| Formula | Symmetry | Case | Functional | Result |
|---|---|---|---|---|
| Ag₂BiKNa₃Sb | Pm, monoclinic | - | PBEsol | mean Na–neighbor distance (15 nearest neighbors) 3.651 Å; mean K–neighbor distance (15 nearest neighbors) 3.658 Å |
| InMnPd₆ | P4/mmm, tetragonal | Pb incorporated on the In sublattice, 1 in 4 | AM05 | mean density of states in a window of roughly ±0.4 eV centred on EF 0.834 states/eV per atom; spin polarization near the Fermi level 7.48 %; net spin magnetisation per cell 16.91 Bohr magnetons; largest atomic spin magnetic moment 3.786 Bohr magnetons |
| MgNa₄Se₆Si₂ | C2, monoclinic | neutral Mg-on-Na antisite defect (site 3 of 4), 26-atom cell, from the pure elements | r²SCAN | E_form 2.04 eV |
| TaNbRu4Co2 | Pmm2 | neutral Ru vacancy (site 3 of 4), 32-atom cell | PBEsol | mean density of states in a window of roughly ±0.4 eV centred on EF 1.123 states/eV per atom |
| Mg8SeTe7 | Pmm2 | - | r2SCAN+D3(BJ)-ATM | formation energy -1.08 eV atom⁻¹ |
| Cu₂La₃Zn | P4/mmm, tetragonal | (110)-oriented surface, 10.3 Å film | HSE06 | workfunction 2.83 eV |
| Cu2CdSiS4 | I-42m | (100) surface, 8.1 Å film | r2SCAN+SOC | CBM depth below vacuum 5.39 eV |
| Ir₁₁MnSn₁₂ | P-31m, trigonal | - | r²SCAN | mean density of states in a window of roughly ±0.4 eV centred on EF 0.430 states/eV per atom; spin polarization near the Fermi level -8.14 %; largest atomic spin magnetic moment 4.018 Bohr magnetons |